DFT results

r2SCAN predicts that a nitrogen–carbon defect pair (N_{i}–C_{i}) in 4H-SiC (4H polytype, charge -1, C1 symmetry, local vibrational mode: the 5th highest of 7) (remark: may lie within the host's longitudinal optical band) has a modal kinetic energy fraction (one C at 1.51 Å from the defect C) of 0.26, a fraction of the mode's kinetic energy on a C atom 1.45 Å from the defect's N atom of 0.23, a kinetic energy distribution (KED) fraction for the N atom in the defect of 0.14 and a kinetic energy distribution (KED) fraction for the C atom in the defect of 0.04.